Calculated properties

cubic TaCu₃Te₄ in P4̄3m, substitutional P impurity at the Te site, sublattice concentration 1/16 by r2SCAN → substitution energy 0.89 eV
MgZr2N3 in Pnma, Zn substituting for Mg, 1 in 8 by r2SCAN → substitution energy 2.39 eV
monoclinic Al₇Rh₂Ru₅ in P2/m, substitutional Sn impurity at the Al site (site 3 of 4), sublattice concentration 1/14 by r2SCAN → substitution energy 1.38 eV
Y3Zn in P4/mmm, Ga substituting for Zn, 1 in 8 by r2SCAN → substitution energy -0.62 eV
tetragonal MoSi₇C₈ in I4̄m2, substitutional B impurity at the Si site (site 1 of 2), sublattice concentration 1/14 by PBEsol → substitution energy 0.78 eV
tetragonal AlAg₆Mg in P4/mmm, substitutional Hg impurity at the Al site, sublattice concentration 1/4 by optPBE-vdW (remark: doubtful: it includes the strain energy of another functional's geometry) → substitution energy 0.43 eV
triclinic As₂Te₃ in P1̄, substitutional Bi impurity at the Te site (6-fold site), sublattice concentration 1/21 by rev-vdW-DF2 (remark: doubtful: it includes the strain energy of another functional's geometry) → substitution energy 0.80 eV
trigonal Ta₄Ba₅O₁₅ in P3̄m1, substitutional Hf impurity at the Ba site (site 1 of 3), sublattice concentration 1/5 by r2SCAN-L (remark: doubtful: it includes the strain energy of another functional's geometry) → substitution energy 4.19 eV
rhombohedral InSc₃S₆ in R3, substitutional Sb impurity at the S site (site 2 of 2), sublattice concentration 1/24 by r2SCAN+D3(BJ) (remark: doubtful: it includes the strain energy of another functional's geometry) → substitution energy 3.52 eV
stannite Cu2CdSnSe4 in I-42m, P substituting for Se, 1 in 16 by PBEsol → substitution energy 0.84 eV
tetragonal ordered LaIn₀.₂Al₀.₈ in P4/mmm, substitutional Pb impurity at the Al site (site 2 of 2), sublattice concentration 1/16 by r2SCAN → substitution energy -0.49 eV
ScNi6Si6 in P-31m, Co substituting for Ni, 1 in 18 by r2SCAN → substitution energy 0.20 eV
trigonal SnAuNiSb in P3m1, substitutional Cd impurity at the Sn site, sublattice concentration 1/9 by PBEsol (remark: doubtful) → substitution energy 0.36 eV
tetragonal Ga₂TiMg in P4/mmm, substitutional Sn impurity at the Mg site, sublattice concentration 1/8 by r2SCAN → substitution energy 0.98 eV
rhombohedral Sn₂Pb₃S₂Se₃ in R3m, substitutional Bi impurity at the S site (next to 6 Pb), sublattice concentration 1/8 by vdW-DF3-opt1 (remark: doubtful: it includes the strain energy of another functional's geometry) → substitution energy 2.20 eV
monoclinic Cd₂SrK₂O₄ in C2/m, substitutional Ba impurity at the K site, sublattice concentration 1/6 by r2SCAN+SOC → substitution energy -1.71 eV
orthorhombic Al₅Cu₂NiIr₂ in Amm2, substitutional Si impurity at the Al site (next to 6 Al, 6 Cu and 2 Ni), sublattice concentration 1/20 by LDA (remark: doubtful: it includes the strain energy of another functional's geometry) → substitution energy 0.88 eV
monoclinic Cu₂SiTe₃ in Cc, substitutional I impurity at the Te site (site 3 of 3), sublattice concentration 1/18 by r2SCAN → substitution energy 0.80 eV
rhombohedral ordered Ag₃In₀.₅Al₀.₅ in R3̄, substitutional Mg impurity at the In site, sublattice concentration 1/4 by PET-OMat-S (machine-learned potential) → substitution energy -0.40 eV
tetragonal WCs₂SBr₅ in I4mm, substitutional As impurity at the S site, sublattice concentration 1/4 by PET-MAD-S 1.6 (machine-learned potential) → substitution energy 1.65 eV
monoclinic SnHgAg₂S₂Te₂ in C2, substitutional Bi impurity at the S site, sublattice concentration 1/8 by r2SCAN+D3(BJ) (remark: doubtful: it includes the strain energy of another functional's geometry) → substitution energy 1.50 eV
wurtz-stannite Cu₂MgSiS₄, substitutional In impurity at the Si site, sublattice concentration 1/4 by WC (remark: doubtful: it includes the strain energy of another functional's geometry) → substitution energy 1.23 eV
tetragonal Ni₂PtSc₃ in P4/mmm, substitutional Lu impurity at the Sc site (8-fold site), sublattice concentration 1/12 by r2SCAN → substitution energy 0.11 eV
hexagonal Rh₆HfSi₄ in P6̄m2, substitutional Ir impurity at the Rh site (5-fold site), sublattice concentration 1/18 by r2SCAN+rVV10 → substitution energy 0.26 eV